DFT results

tetragonal rutile stannic oxide, Pd_Sn defect, charge -1, spin 1/2, about C2h symmetry, nucleus: Sn with 6 O at 2.05 to 2.09 Å, 3.68 Å from the atom with the most spin, mean of 2 alike by r2SCAN on HSE06 geometries (remark: rough, as it's sensitive to the k-mesh; the isotropic part lacks core polarization) => a_iso(¹¹⁹Sn) -34.8 MHz, anisotropic ¹¹⁹Sn hyperfine coupling constant b (A∥ = a + 2b) -1.01 MHz